Simulation summary

We ran B3LYP-D4/C-PCM on the intermediate on the aqueous HO2⁻ oxidation pathway for the Si-Si bond of the Si(SiH3)(OH)2-SiH3 silicon cluster (6 further explicit waters, etchant at 1 mol/L, multistep oxidation; at this point: adduct) and found that its distance between the central Si and the leaving Si is 2.389 angstrom.
When a Ga atom (neighbours O at 1.83, 1.83, 1.85 and 1.89 Å; nearest metal Zn at 3.02 Å) in a-Ga-Zn-O (cation ratio Ga:Zn = 1:2) (quenched sample no. 5, free of defects) is calculated with DFT-r2SCAN (remark: not checked against measurements; a learned potential made the glass), the ΔE_B(Ga 1s, initial state) with respect to the pristine-film Ga average is -0.35 eV.
When interstitial H near the interface of HfO2 on Ge(001) (0.5 Å into the Ge from interface 2, the lower (001) face of Ge against HfO2, bonded to 1 O at charge +1, bonded to 1 O at charge -1) is calculated with DFT-r2SCAN (remark: one site in one model; one charge is only metastable; the H stays a proton, with its electrons on the stack's own atoms; its depth differs with its charge; the same calculation in HSE06 missed its lab check), the E(+1/-1) − E_V, with E_V of Ge is 0.56 eV and the E(0/-1) − E_V, with E_V of Ge is -1.69 eV.
We ran r2SCAN ΔSCF on r2SCAN+rVV10 geometries on a surface In atom (bonded to 5 O; 1.5 Å below the adsorbate-free surface's top heavy atom) beside the adsorbed product of the step O-H* + Ta(NMe2)5 → O-Ta(NMe2)4* + HNMe2 on hydroxylated (111) surface of bixbyite-type In2O3 with a bridging OH coverage of 3.4 nm⁻² (areal coverage of 0.56 per square nanometer) (remark: its lab check passed, but had no case like this; the product may have lower forms) and found that its In 3d5/2 relative binding energy (substrate line set to zero) is 0.42 eV, its In 3d5/2 XPS shift due to initial-state effects, measured from the substrate's own peak is 0.42 eV and its screening component of the substrate-referenced indium 3d5/2 binding-energy shift is 0.00 eV.
We ran binary-encounter-Bethe (BEB) theory on G0W0 levels//ωB97X-D3(BJ) on gaseous HfH (name: hafnium monohydride) (remark: not checked against measurements) and found that its maximum total EI cross section is 7.89 Å² and its incident electron energy at maximum ionization cross section is 44 eV.
When a surface O atom (bonded to 2 Hf, and to C of the adsorbate; 0.8 Å below the adsorbate-free surface's top heavy atom) beside intact adsorbed C2H2 on hydroxyl-covered monoclinic HfO2(-111) with OH densities of 2.3 nm⁻² (terminal) and 2.3 nm⁻² (bridging) (areal coverage of 0.76 per square nanometer) is calculated with HSE06 ΔSCF on r2SCAN+rVV10 geometries (remark: its lab check passed, but had no case like this; a bond of the surface opens), the O 1s core-level binding energy (CLBE, from the surface's pre-adsorption vacuum level, aligned to one measured peak) is 536.71 eV and the O 1s relative binding energy (substrate line set to zero) is 1.52 eV.
When cyclo[CH2CH2CHCHCH] adsorbed on Al/Cu-terminated η2-CuAl(001) (axes b < c < a) is calculated with r2SCAN+rVV10//rev-vdW-DF2 (remark: the same calculation in rev-vdW-DF2 missed its lab check), the formation energy relative to CH4(g) and H2(g) is 4.73 eV.
When an α-In2Se3-type Ga2O3 monolayer (P1 structure, lowest found in a 3×1 supercell, polar-phase lattice parameters) is calculated with r2SCAN+rVV10 (remark: not checked against measurements; only roughly relaxed, and may have returned to the polar or another known form), the energy difference ΔE with respect to the polar phase is 1.00 meV per 5-atom cell, the unsigned electrostatic potential step across it is 0.07 V and the thickness t between the top and bottom planes of atoms is 4.38 angstrom.
When Ni at the Σ9 (114)[1-10] symmetric tilt grain boundary in fcc Cu (0.92 solute atoms per nm²) is calculated with DFT-PBEsol (remark: the same calculation in r2SCAN missed its lab check; a lower structure may exist; the solute's site lies off the boundary plane), the min. E_seg, E(most stable segregation site) − E(most stable site in bulk Cu) is 0.01 eV.
We ran RPBE//rev-vdW-DF2 on the reaction Al(iPr-amd)Cl* → Al(iPr-amd)* + Cl* on Al/Cu-terminated θ-CuAl2(101) (iPr-amd: N,N'-diisopropylacetamidinate) (remark: this method puts whole depositions too far uphill) and found that its reaction energy E_rxn, non-interacting separate adsorbates is -0.20 eV.
When a surface Al atom (bonded to 3 N, and to F of the adsorbate; 0.1 Å above the adsorbate-free surface's top heavy atom; one of 2 alike) beside reacted BF3 (split into BF2 (on Al and N) and F (on Al)) on AlN(10-10) (clean surface) (areal coverage of 1.08 per square nanometer) is calculated with PBEsol ΔSCF on r2SCAN+rVV10 geometries (remark: its lab check passed, but had no case like this; other products may be lower), the Al 2p3/2 relative binding energy (substrate line set to zero) is 0.87 eV.
When an O atom (bonded to 1 Ga and 2 Zn; 1.81 Å from the defect) at interstitial H (charge +1; as a hydroxyl; nearest metals Zn at 2.3 Å, Ga at 2.6 Å, Ga at 2.7 Å, In at 2.9 Å and Zn at 2.9 Å) in a-InGaZnO (In:Ga:Zn = 1:1:4) is calculated with LAK on r2SCAN geometries (remark: such values missed their lab check; a learned potential made the glass), the ¹⁷O quadrupole coupling C_Q (eQV_zz/h) is 4.01 MHz.
We ran r2SCAN+rVV10 on the reaction 1/2 S2(g) → S(surface) on initially bare NiSi(010) surface (Pnma, shortest axis b) at an adsorbed S coverage of 14.2 nm⁻² (simulation cell with a 1.13 nm² cross-section parallel to the surface) (remark: not checked against measurements; a rebuilt layer, which a real surface needn't reach; the starting surface has a lower form) and found that its mean reaction energy between zero coverage and this coverage is -1.95 eV and its incremental reaction energy, averaged from 10.6 per nm² up to this coverage is -1.68 eV.
We ran DFT-r2SCAN on an ordered alloy with Cr substituting for 1 of 8 Ti atoms in titanium(III) nitride (Fm-3m, cubic) (neutral Ti7CrN8 cell of symmetry Fm-3m, in tension along [100], other stresses relaxed) (remark: the structure may change to another form before the highest stress; the magnetic moment jumps along the path) and found that its stored elastic energy at 22.5% elongation is 296.6 meV/atom and its stored elastic energy at 25% elongation is 335.3 meV/atom.
We ran DFT-r2SCAN on a Ga atom (bonded to 4 O; 3.43 Å from the defect) at interstitial H (charge -1; as H on metal; nearest metals Zn at 1.6 Å, Ga at 1.8 Å, Ga at 2.4 Å, Ga at 2.8 Å and Ga at 2.9 Å) in a-InGaZnO (In:Ga:Zn = 1:4:1) (remark: not checked against measurements; a learned potential made the glass; usually not the lowest form at this charge; includes a lasting rearrangement of the glass; without the cell's charged background, about 0.2 eV higher per unit of positive charge; with the core hole its sign may differ) and found that its ΔE_B(Ga 1s, initial state) with respect to the pristine-film Ga average is 0.00 eV and its initial-state Ga 1s core-level shift (CLS) from the same atom's binding energy in the pristine structure is -0.45 eV.
When the surface reaction SiH3CH3* → SiH2CH3* + H* on the silicon-terminated (111) face of C54-phase TiSi2 at an initial CH3CH(CH3)O coverage of 4.4 per nm² (1.36 nm² of surface per periodic cell) is calculated with harmonic transition-state theory on optB88-vdW//rev-vdW-DF2 (remark: the same calculation in rev-vdW-DF2 missed its lab check on clean surfaces' barriers; the layer has a lower arrangement that the search missed; the saddle has no imaginary mode on a rigid slab; the surface itself rearranges; counts from the reactant's rearranged layer; the top may be too high, as its layer is in a higher form than the reactant's; the search may have missed a lower arrangement of the layer; may be too fast, as any rise to the separated fragments isn't counted; a reactant or product has no intact minimum), the log10(reaction probability per collision from the gas) at 300 °C, site blocking by the layer ignored is -13.4.